With r²SCAN, we obtain for PdCuGa4 (I4/mcm) an interband ε2 (3 eV) of 16 and an interband ε2 (5 eV) of 5.7.

With r²SCAN shifted to the HSE06 gap, we obtain for MnCr2GeS6 (R3) a refractive index at long wavelengths of 3.29, an electronic permittivity of 10.8, a refractive index at 589 nm of 3.24, a birefringence at long wavelengths of 0.057, a birefringence at 589 nm of 0.211 and an onset of direct absorption at 1 per μm of 1.63 eV.